Computed values

| Crystal | Method | Transition-state energy relative to the adsorbed reactant [eV] |
|---|---|---|
| the reaction (Cp)* → CHCHCHCHCH* on W(110) | RPBE//rev-vdW-DF2 | 0.50 |